DFT results

crystal  space group  method  remark  result
(010) Ta4LiKTe3 surface  Cmcm  RPBE  on the K side of (010), nearest to Li and Te  RPBE activation energy for H2 dissociation from the gas phase 1.75 eV; H2 dissociation TS energy (RPBE) 1.75 eV
(001) HfScCN surface  P4/nmm  RPBE  on (001), next to N and Sc  RPBE activation energy for H2 dissociation from the gas phase 0.68 eV; H2 dissociation TS energy (RPBE) 0.68 eV; RPBE dissociative adsorption energy of H2 (adjacent fragments) 0.57 eV
(110) Pd5Mg4Sb4 surface  P-43m  RPBE  on the MgPdSb side of (110), nearest to Pd  RPBE activation energy for H2 dissociation from the gas phase 0.36 eV; H2 dissociation TS energy (RPBE) 0.36 eV; RPBE dissociative adsorption energy of H2 (adjacent fragments) 0.14 eV